DFT results

With DFT-PBE, we obtain for trigonal Cs₆Cu₂SO (P3̄m1, no. 164) (remark: doubtful: it includes the strain energy of another functional's geometry) a mixing energy relative to Cs₃CuO and Cs₃CuS in the P63/mmc structure of -4.849 meV per atom.